DFT results

compound & symmetry & system & method & remark & net moment [μB/atom] \\
\hline
VPtS$_4$ & C2/m & 2D sheet, 1-layer-thick film & DFT-PBEsol & - & 0.2 \\
double perovskite In$_2$MnNiO$_6$ & - & - & DFT-r2SCAN & - & 0.5 \\
RuCu$_3$Ni$_5$ & Imm2 & - & DFT-HSE06 & doubtful: the cell isn't fully relaxed & 0.7 \\
Co$_5$Pd$_3$ (11-20) surface & R3m & 5.2 Å thin film & DFT-r2SCAN & - & 1.3 \\
VPt$_3$ (001) surface & P2$_1$/m & 8.9 Å thin film & DFT-HSE06 & - & 0.3 \\
MnCo$_2$Pb & Fm-3m & - & r2SCAN-L & - & 1.3 \\
VCr$_3$Fe$_{10}$ & Amm2 & - & DFT-PBEsol & - & 1.4 \\
InMnI$_3$ (110) surface & C2/m & 8.5 Å thin film & DFT-r2SCAN & not the ground state & 1.0 \\